Computed values

Gd2HfN2S2 [I4/mmm]
functional: DFT-PBEsol
formation energy: -1.90 eV atom⁻¹

Mg6Pd8SbAs [P2/m]
functional: MS-B86bl
remark: doubtful: it includes the strain energy of another functional's geometry
formation energy: -0.68 eV atom⁻¹